DFT results

chalcopyrite MgSiAs2 / DFT-LDA / enthalpy of formation -0.31 eV/atom
V2Rh2GaAl [No. 187] / optB88-vdW (remark: doubtful: it includes the strain energy of another functional's geometry) / enthalpy of formation -0.51 eV/atom
AlGa3P2As2 [No. 160] / PET-OMAD-S (machine-learned potential) / enthalpy of formation -0.38 eV/atom
SrNi2In2 [No. 12] / PET-OMat-S (machine-learned potential) / enthalpy of formation -0.27 eV/atom
MoSeTe [No. 12] / SevenNet-0 (machine-learned potential) (remark: doubtful: it includes the strain energy of another functional's geometry) / enthalpy of formation -0.54 eV/atom
M-type GdTaO4 [C2/c] / DFT (PBEsol) / enthalpy of formation -3.33 eV/atom
C5H4P2O3Te2 [No. 2] / r2SCAN+D3(BJ) (remark: doubtful: it includes the strain energy of another functional's geometry) / enthalpy of formation -0.03 eV/atom
NaLi2Y3S6 [C2/m] / PET-OMat-S (machine-learned potential) / enthalpy of formation -1.87 eV/atom
LaCuSb [No. 194] / DFT (PBEsol) / enthalpy of formation -0.81 eV/atom
KCaSbCl6 [No. 149] / HSE06 hybrid DFT / enthalpy of formation -1.72 eV/atom
NaSr2Pb2B3N6 [No. 69] / rev-vdW-DF2 / enthalpy of formation -0.73 eV/atom
LaYSi2O7 [No. 12], ordered C2 structure with 67% unlike-atom pairs / r2SCAN meta-GGA / enthalpy of formation -3.52 eV/atom